First-principles data

Formula & System & Method & Remark & Zn 2p binding energy relative to the average for zinc in the defect-free film [eV] \\
\hline
non-crystalline Ga-Zn oxide of metal composition Ga:Zn = 2:1 & Zn atom (neighbours O at 1.93, 1.93, 2.05 and 2.25 Å; nearest metal Ga at 3.03 Å; 3.75 Å from the defect) at interstitial H (charge +1; as a hydroxyl; nearest metals Ga at 2.5 Å, Ga at 2.6 Å, Ga at 2.7 Å, Zn at 2.9 Å and Ga at 2.9 Å) & HSE06 ΔSCF on r2SCAN geometries & not checked against measurements; a learned potential made the glass; includes a lasting rearrangement of the glass; without the cell's charged background, about 0.2 eV higher per unit of positive charge & 0.29 \\